Hf2Mn3Ga (R-3m), under 10 GPa / r²SCAN-L / V/N 14 Å^3/atom